First-principles data

| Crystal | Symmetry | Case | Theory | Result |
|---|---|---|---|---|
| Mg2ZnO3 | P-3m1 | -3.6% uniaxial strain along [0001], other dimensions held | r²SCAN | lowest optical phonon at the zone centre (negative if imaginary) 162.7 cm⁻¹; mean electronic relative permittivity 3.420; long-wavelength refractive index (mean over directions) 1.849; birefringence (extraordinary less ordinary index) -0.035 |
| BaO$_{6}$PbSn$_{2}$ | Pmm2 | - | GGA-PBE | lattice constant a 4.163 Å; lattice constant b 8.304 Å; lattice constant c 4.161 Å; density 7.826 g/cm³; mean distance to the nearest neighbour 2.200 Å |
| CoIrNi$_{2}$Si$_{4}$ | Pm | +3% equibiaxial strain in (001) | GGA-PBE | density of states within about 0.2 eV of the Fermi level 0.402 states/eV per atom; energy relative to the unstrained cell 21.09 meV/atom; mean in-plane stress, positive in tension 8.219 GPa |
| GeO$_{2}$Pb | P4mm | - | rev-vdW-DF2 | lowest optical phonon at the zone centre (negative if imaginary) 47.68 cm⁻¹ |